r²SCAN gives YNiAl5 (P4/mmm) a ρ of 3.91 g cm⁻³, a cohesive energy Ec of 4.30 eV atom⁻¹ and a D(EF) of 0.29 per eV per atom.